Calculated properties

| formula | system | functional | remark | mean energy of the minority-spin Ta d level in the conduction band relative to the VBM [eV] | minority-spin Ta d conduction-band level bottom above the VBM [eV] | E_top of the minority-spin Ta d conduction-band level − E_VBM [eV] | electron occupancy of the spin-down (minority) Ta d level in the conduction band [%] | Ta site projection of the spin-minority Ta d-derived conduction-band state [%] |
|---|---|---|---|---|---|---|---|---|
| Zn2SnO4 (P4122) with Ta on 12.5% of the Zn sites (3.1×10²¹ cm⁻³) | periodic array of neutral dopants, site beside 6 O, at the undoped r2SCAN lattice, site symmetry 1, no spin-orbit coupling | r²SCAN | not checked against measurements; its carriers are neither clearly free nor bound | 5.05 | 4.39 | 5.76 | 0.0 | 51 |